{"compound": "CaGeS3O12", "space_group": "R3c, #161", "method": "r²SCAN", "F_vib(50 K) [meV/atom]": 97, "F_vib(100 K) [meV/atom]": 95, "F_vib(200 K) [meV/atom]": 87, "F_vib(298 K) [meV/atom]": 74, "F_vib(600 K) [meV/atom]": 1, "F_vib(1000 K) [meV/atom]": -146}
{"compound": "Al2GeO4", "space_group": "Ama2, #40", "system": "free carriers (electrons)", "method": "HSE06 with spin–orbit coupling", "Seebeck coefficient (1e+18 cm⁻³ doping, 900 K) [uV/K]": -716, "Seebeck coefficient (1e+19 cm⁻³ doping, 900 K) [uV/K]": -518, "Seebeck coefficient (1e+20 cm⁻³ doping, 900 K) [uV/K]": -324, "Seebeck coefficient (1e+21 cm⁻³ doping, 900 K) [uV/K]": -145}